{"formula": "Ga5O12Tb3", "sg": "Ia-3d", "xc": "SevenNet-0 (machine-learned potential)", "bulk modulus B [GPa]": 155}
{"formula": "PbPtTi", "sg": "F-43m", "xc": "PET-OMAD-S (machine-learned potential)", "volume [Å³ per atom]": 20.4}
{"formula": "As2Ba3P", "sg": "P-62m", "xc": "PBEsol", "remark": "doubtful: the gap is so narrow that the bands may be inverted", "hole eff. mass (directional harmonic avg.) [mₑ]": 0.655}
{"formula": "C2SbSnZr4", "sg": "P-6m2", "case": "under 3 GPa pressure", "xc": "r2SCAN", "density of electronic states g(E) within roughly 0.2 eV on either side of the Fermi level [states/eV per atom]": 0.460}
{"formula": "kesterite CZTSe", "sg": "I-4", "case": "uniaxial strain ε = -2% along [100]", "xc": "vdW-DF2", "E_strain [meV atom⁻¹]": 1.092, "axial stress under uniaxial loading (tensile positive) [GPa]": -0.639}
{"formula": "B2O6PtSr", "sg": "R-3", "xc": "PBEsol", "volume [Å³ per atom]": 11.5}
{"formula": "nickel(II) titanate", "sg": "R32", "case": "R32 site ordering, fraction of unlike pairs = 75%", "observed": "NiTiO3 (hexagonal, R-3): density = 5 g/cm³ (298 K)", "xc": "r2SCAN", "density [g/cm^3]": 5.122, "average nearest-neighbor distance [Å]": 1.963}
{"formula": "CeMgP2Ru2", "sg": "P-3m1", "xc": "LDA", "density of electronic states g(E) within roughly 0.2 eV on either side of the Fermi level [states/eV per atom]": 0.879}
{"formula": "MgCd6Se5Te2", "sg": "R3m", "xc": "PBEsol", "heat of formation [eV per atom]": -0.57}
{"formula": "Al4Fe3Mn2", "sg": "P-3m1", "case": "under 12 GPa pressure", "xc": "r2SCAN", "volume [Å³ per atom]": 12.0}
{"formula": "MnN2Se2", "sg": "C2/m", "case": "up-up-down magnetic order", "xc": "PBEsol+SOC", "density of electronic states g(E) within roughly 0.4 eV on either side of the Fermi level [states/eV per atom]": 0.325, "maximum spin magnetic moment on a single atom [μB]": 2.759, "max. abs. orbital moment on a single atom [μB]": 0.035}
{"formula": "C7H7NO3S", "sg": "P-1", "case": "under 2 GPa pressure", "xc": "SCAN0", "theoretical band gap Eg [eV]": 3.68}
{"formula": "Co2Fe9Ni", "sg": "P4/mmm", "xc": "PBEsol+SOC", "total magnetic moment per atom [Bohr magnetons per atom]": 2.26}
{"formula": "Cd4SSe2Te", "sg": "R3m", "xc": "r2SCAN", "remark": "doubtful", "volume [Å³ per atom]": 23.5}
{"formula": "D03 trimanganese silicide", "case": "uniaxial strain ε = +1% along [111]", "xc": "PBEsol", "remark": "doubtful", "mL (most magnetic element) [μB]": 0.011, "E_strain [meV atom⁻¹]": 1.082, "axial stress under uniaxial loading (tensile positive) [GPa]": 3.451}
{"formula": "Co3Mo", "sg": "P-6m2", "xc": "HSE06", "maximum spin magnetic moment on a single atom [μB]": 2.153}
{"formula": "MgScInSiO6", "sg": "R3", "case": "on the lattice of MgAlInSiO6", "xc": "AM05", "electron effective mass [mₑ]": 0.46}
{"formula": "Al7As6GaP2", "sg": "Pm", "case": "-1% biaxial strain parallel to (100)", "xc": "HSE06", "theoretical smallest direct gap [eV]": 2.143, "E_strain [meV atom⁻¹]": 2.240, "average of the two in-plane principal stresses (tension taken as positive) [GPa]": -1.514}
{"formula": "Ba4CdSn8TlZn6", "sg": "I-42m", "xc": "HSE06", "heat of formation [eV per atom]": -0.43}
{"formula": "C4HfNbTaTi", "sg": "P-1", "case": "-1.6% biaxial strain parallel to (100)", "xc": "r2SCAN", "density of electronic states g(E) within roughly 0.4 eV on either side of the Fermi level [states/eV per atom]": 0.270, "E_strain [meV atom⁻¹]": 11.48, "average of the two in-plane principal stresses (tension taken as positive) [GPa]": -10.51}
{"formula": "Se4V5", "sg": "I4/m", "case": "+0.75% biaxial strain parallel to (001)", "xc": "PBEsol+DMFT", "max. long-lived d moment (PM state) [μB]": 0.391, "highest instantaneous on-site magnetic moment of the d electrons [μB]": 1.947, "quasiparticle mass renormalization": 1.424}
{"formula": "YFeI", "sg": "P-3m1", "case": "on the lattice of YGaI", "xc": "rev-vdW-DF2", "density of electronic states g(E) within roughly 0.2 eV on either side of the Fermi level [states/eV per atom]": 0.418, "electron spin polarization in an energy window around EF [%]": -64.42, "maximum spin magnetic moment on a single atom [μB]": 1.427}
{"formula": "S8Sn2WZr", "sg": "C2/m", "xc": "r2SCAN", "mean bond length between the W site and its 6 nearest neighbours [Å]": 2.416}
{"formula": "IrCoAl2", "sg": "P4/mmm", "case": "+3% biaxial strain in the (001) plane", "xc": "PBEsol+DMFT", "theoretical band gap Eg [eV]": 0.00}